First-principles data

Calculations on ordered Ta0.5Nb0.5Au2 (Cmmm, #65) with DFT (PBEsol) yield a density of states within about 0.4 eV of the Fermi level of 0.338 states/eV per atom, a shear modulus (Hill average) of 75.16 GPa, a Young's modulus (Hill average) of 201.7 GPa, an energy of mixing from NbAu2 and TaAu2 in the P6/mmm structure of -2.459 meV/atom, a Poisson's ratio (Hill average) of 0.342 and a longitudinal speed of sound in a polycrystal of 4.231 km/s.
With r2SCAN meta-GGA, we obtain for Zr substituting for Hf (site 4 of 4) in Hf7TiC8 (C2/m) (1 in 14) a density of states within about 0.4 eV of the Fermi level of 0.130 states/eV per atom.
Calculations on a neutral N interstitial in TiNbCo4 (C2/m) (36-atom cell) with HSE06 hybrid DFT yield a density of states within about 0.4 eV of the Fermi level of 0.720 states/eV per atom.
With HSE06 hybrid DFT, we obtain for a Sn substitutional on Zn (Sn(Zn)) (site 1 of 2) in CaNi2Zn3 (P6/mmm, #191) (11.1% Sn) a density of states within about 0.4 eV of the Fermi level of 0.395 states/eV per atom.
Calculations on Sc substituting for Ca in SrCaGaSi (Amm2) (1 in 7) with vdW-DF2 yield a density of states within about 0.4 eV of the Fermi level of 0.426 states/eV per atom.
With DFT-LDA, we obtain for a neutral Si vacancy (V(Si)) (next to 4 Mo, 5 Si and 1 W) in NbWMo2Si8 (I4/mmm, #139) (24-atom cell) a density of states within about 0.4 eV of the Fermi level of 0.415 states/eV per atom.
Calculations on a neutral Hf vacancy (V(Hf)) in ScHfPtPd (F-43m, #216) (32-atom cell) with DFT (PBEsol) yield a density of states within about 0.4 eV of the Fermi level of 0.658 states/eV per atom.
With DFT-LDA, we obtain for Hf5GaSb3 (P63/mcm, #193) a density of states within about 0.4 eV of the Fermi level of 0.426 states/eV per atom.
With DFT-LDA, we obtain for substitutional Mo (Mo(Fe)) in hcp Fe (1 in 36) (remark: doubtful) a density of states within about 0.4 eV of the Fermi level of 1.869 states/eV per atom, a spin polarisation near the Fermi level of -11.88 %, a net spin moment of the cell of 78.04 μB and a largest spin moment on one atom of 2.377 μB.
Calculations on Sr2Ag4SbAs3 (P-4m2, #115) with HISS yield a density of states within about 0.4 eV of the Fermi level of 0.193 states/eV per atom.
With r2SCAN meta-GGA, we obtain for a neutral Ga antisite on the Zn site (Ga(Zn)) (4-fold site) in YZn2Ga2 (P4/nmm, #129) (30-atom cell) a density of states within about 0.4 eV of the Fermi level of 0.226 states/eV per atom.
With HSE12s, we obtain for a Pd substitutional on Al (Pd(Al)) in FeSi-type PtAl (1 in 16) a density of states within about 0.4 eV of the Fermi level of 0.280 states/eV per atom.
Calculations on Cd substituting for Ag in Cr2AgSe4 (I41/amd) (1 in 4) with vdW-DF-C09 yield a density of states within about 0.4 eV of the Fermi level of 0.368 states/eV per atom, a spin polarisation near the Fermi level of 65.56 %, a net spin moment of the cell of 21.57 μB and a largest spin moment on one atom of 2.830 μB.
Calculations on RhNiCu4 (P4/mmm, #123) with DFT-LDA yield a density of states within about 0.4 eV of the Fermi level of 0.909 states/eV per atom.
With HISS, we obtain for Hf5Zr2C3N4 (Cm) a density of states within about 0.4 eV of the Fermi level of 0.185 states/eV per atom.
Calculations on neutral interstitial N (N(i)) in CaLa2CSn (P4/mmm, #123) (30-atom cell) with HSE06 hybrid DFT yield a density of states within about 0.4 eV of the Fermi level of 0.241 states/eV per atom.